Computed values

K2NbSbO6 (Fm-3m) was studied in DFT (PBE), where its cell volume per atom equals 13.0 Å³/atom.

Within DFT (r2SCAN), K3AuH5 (I4/mcm) is found to have a cell volume per atom of 18.2 Å³/atom.

Within r²SCAN+U, Ag3CoCl8 (P-3) is found to have a cell volume per atom of 24.4 Å³/atom.

LiMnF3 (P1) was studied in DFT (r2SCAN), where its cell volume per atom equals 11.2 Å³/atom.